First-principles data

r2SCAN meta-GGA predicts that the neutral nitrogen vacancy (V_N) in MgSc4HfN6 (C2/m, monoclinic) (at the N-rich extreme) has a defect formation enthalpy ΔH_f of 3.49 eV.
r2SCAN meta-GGA gives the neutral oxygen vacancy (V_O) in InSiAsO6 (P312, trigonal) (at the O-rich extreme) a defect formation enthalpy ΔH_f of 4.50 eV.
r2SCAN meta-GGA predicts that a neutral Si vacancy in BeSi2C3 (P63/mmc) (Si-rich) has a defect formation enthalpy ΔH_f of 4.58 eV.
r²SCAN+rVV10 gives the neutral tellurium vacancy (V_Te) in Ca9Bi2Te6 (P21/c, monoclinic) (at the Te-rich extreme) a defect formation enthalpy ΔH_f of 4.44 eV.
r²SCAN+rVV10 gives the neutral tellurium vacancy (V_Te) in HgMo2Te4 (R-3m, rhombohedral) (at the Te-rich extreme) a defect formation enthalpy ΔH_f of 2.84 eV.
r2SCAN meta-GGA gives a neutral N vacancy in CeMgZr3N6 (Cmc21) (N-rich) a defect formation enthalpy ΔH_f of 1.53 eV.
r2SCAN meta-GGA gives the neutral oxygen vacancy (V_O) in ScGa(BO3)2 (R-3, rhombohedral) (at the O-rich extreme) a defect formation enthalpy ΔH_f of 6.45 eV.
r2SCAN meta-GGA gives a neutral O vacancy in ScAl(BO3)2 (P2/c) (O-rich) a defect formation enthalpy ΔH_f of 7.25 eV.
r2SCAN meta-GGA predicts that the neutral tin vacancy (V_Sn) in KSn2I4Br (Cmcm, orthorhombic) (at the Sn-rich extreme) has a defect formation enthalpy ΔH_f of 1.58 eV.
r²SCAN+rVV10 gives the neutral barium vacancy (V_Ba) in Ba3BiO5 (P21, monoclinic) (at the Ba-rich extreme) a defect formation enthalpy ΔH_f of 5.55 eV.
r²SCAN+rVV10 predicts that the neutral radium vacancy (V_Ra) in RaAgBiTe3 (Cmcm, orthorhombic) (at the Ra-rich extreme) has a defect formation enthalpy ΔH_f of 5.82 eV.
r2SCAN meta-GGA gives the neutral oxygen vacancy (V_O) in La2NdCuAl2O9 (P-3c1, trigonal) (at the O-rich extreme) a defect formation enthalpy ΔH_f of 2.22 eV.
r²SCAN+U predicts that the neutral oxygen vacancy (V_O) in CoSc2O4 (P4122, tetragonal) (at the O-rich extreme) has a defect formation enthalpy ΔH_f of 6.33 eV.
r2SCAN meta-GGA predicts that the neutral palladium vacancy (V_Pd) in Sr7Pd5Pt12 (P-43m, cubic) (at the Pd-rich extreme) has a defect formation enthalpy ΔH_f of -0.13 eV.
r2SCAN meta-GGA predicts that the neutral oxygen vacancy (V_O) in Ti2GeO6 (P42/mnm, tetragonal) (at the O-rich extreme) has a defect formation enthalpy ΔH_f of 4.41 eV.
r2SCAN meta-GGA gives the neutral gallium vacancy (V_Ga) in Ga5O7 (Pc, monoclinic) (at the Ga-rich extreme) a defect formation enthalpy ΔH_f of 0.43 eV.
r2SCAN meta-GGA predicts that the neutral nitrogen vacancy (V_N) in Ti7MoN8 (P4/mmm, tetragonal) (at the N-rich extreme) has a defect formation enthalpy ΔH_f of -0.47 eV.
r2SCAN meta-GGA predicts that the neutral oxygen vacancy (V_O) in KSr3Ir2Ta2O12 (Pn-3, cubic) (at the O-rich extreme) has a defect formation enthalpy ΔH_f of 4.37 eV.
r²SCAN+rVV10 gives the neutral silver vacancy (V_Ag) in Ca6Ag2SnTe3 (C2/m, monoclinic) (at the Ag-rich extreme) a defect formation enthalpy ΔH_f of 0.06 eV.
HSE06 hybrid DFT predicts that a neutral O vacancy in RbTaTeO6 (P-31c) (O-rich) has a defect formation enthalpy ΔH_f of 2.34 eV.
r2SCAN meta-GGA gives the neutral carbon vacancy (V_C) in rock-salt ZrC (at the C-rich extreme) a defect formation enthalpy ΔH_f of 1.25 eV.
r2SCAN meta-GGA gives the neutral silicon vacancy (V_Si) in SrSi6N8 (Imm2, orthorhombic) (at the Si-rich extreme) a defect formation enthalpy ΔH_f of 8.23 eV.
r2SCAN meta-GGA predicts that the neutral oxygen vacancy (V_O) in MgThGe3O9 (R-3, rhombohedral) (at the O-rich extreme) has a defect formation enthalpy ΔH_f of 5.23 eV.
r2SCAN meta-GGA predicts that a neutral Zn vacancy in NiZn10Si9P20 (I-4) (Zn-rich) has a defect formation enthalpy ΔH_f of 3.00 eV.
r2SCAN meta-GGA gives the neutral nitrogen vacancy (V_N) in CaBe2N2 (P4/mbm, tetragonal) (at the N-rich extreme) a defect formation enthalpy ΔH_f of 3.87 eV.
r2SCAN meta-GGA gives the neutral hafnium vacancy (V_Hf) in ScHf6Pt7Ge7 (R3, rhombohedral) (at the Hf-rich extreme) a defect formation enthalpy ΔH_f of 4.66 eV.
r2SCAN meta-GGA predicts that a neutral Sr vacancy in NaSr2Ir6Be2B4 (Fddd) (Sr-rich) has a defect formation enthalpy ΔH_f of 4.38 eV.
r²SCAN+U gives the neutral oxygen vacancy (V_O) in WAs2O7 (P1, triclinic) (at the O-rich extreme) a defect formation enthalpy ΔH_f of 2.02 eV.
r2SCAN meta-GGA predicts that the neutral nitrogen vacancy (V_N) in ZrSi2N4 (P-3m1, trigonal) (at the N-rich extreme) has a defect formation enthalpy ΔH_f of 3.10 eV.
r2SCAN meta-GGA predicts that the neutral aluminum vacancy (V_Al) in CrAlB4 (P6/mmm, hexagonal) (at the Al-rich extreme) has a defect formation enthalpy ΔH_f of 0.54 eV.
r2SCAN meta-GGA gives the neutral nitrogen vacancy (V_N) in Zr4N2H (C2/m, monoclinic) (at the N-rich extreme) a defect formation enthalpy ΔH_f of 4.29 eV.
r²SCAN+U gives a neutral V vacancy in MgVO2 (I41/amd) (V-rich) a defect formation enthalpy ΔH_f of 0.73 eV.